{"formula": "low-density non-crystalline InGaZnO4 (mass density 5.24 g/cm³)", "case": "In atom (bonded to 5 O; 3.81 Å from the defect) at interstitial H (charge -1; as H on metal; nearest metals Ga at 1.6 Å, In at 2.0 Å, Ga at 2.9 Å, Ga at 3.1 Å and Ga at 3.1 Å)", "xc": "r²SCAN", "remark": "such values missed their lab check, which had only other elements; a learned potential made the glass; usually not the lowest form at this charge; the sign means little, as η is near 1", "¹¹⁵In nuclear quadrupole coupling constant (C_Q) [MHz]": 193, "η (EFG)": 0.90}
{"formula": "amorphous SiO2 with 4.1 OH per nm²", "case": "surface Si atom (bonded to H and 3 O; 3.5 Å below the adsorbate-free surface's top heavy atom) beside reacted SiH3(NiPr2) (split into C6H16NSi (on O) and H (on Si)), coverage 0.69 per nm²", "xc": "r2SCAN+rVV10", "remark": "one small patch, and a learned potential made the glass; the surface is metastable, as it has a lower form; other products may be lower", "silicon–hydrogen bond length [Å]": 1.47, "minimum Si–O bond length [Å]": 1.62, "distance from Si to its farthest bonded O neighbor [Å]": 1.63}